First-principles data

atomic F adsorbed on α-cristobalite SiO2(101) with 4.9 OCH3 per nm², coverage 0.61 per nm², reacted: HF (with H from the surface, unbound)
functional: rev-vdW-DF2//r2SCAN+rVV10
remark: not checked against measurements; other products may be lower
reactive adsorption energy relative to the gas-phase molecule (negative = exothermic): -2.29 eV

ZnMe2 adsorbed on bare Si(100), with buckled dimers (p(2×2)), coverage 0.85 per nm², reacted: split into ZnCH3 (on Si) and CH3 (on Si), 1 Zn-C bond opened
functional: r2SCAN+rVV10
remark: this method missed its lab check
reactive adsorption energy relative to the gas-phase molecule (negative = exothermic): -2.85 eV